Calculated properties

| Formula | Space group | Method | Result |
|---|---|---|---|
| LiAg4Cl7 | Cm | HSE06 | size of the largest magnetic moment inside any silver atomic sphere 0.25 μB; size of the largest magnetic moment inside any chlorine atomic sphere 0.20 μB |
| hexagonal Bi2Ge2Te5 | - | r2SCAN+rVV10 | average Bader volume of Bi 27.0 Å3; average Bader volume of Ge 22.0 Å3; average Bader volume of Te 36.8 Å3 |
| Al3Au8Sr3 | C2/m, No. 12 | r2SCAN | first-neighbor distance r(Au–Al) 2.53 angstrom; first-neighbor distance r(Sr–Au) 3.04 angstrom |
| Rb4Ca3F10 | I4/mmm | r2SCAN | calculated E_g (direct) 7.08 eV |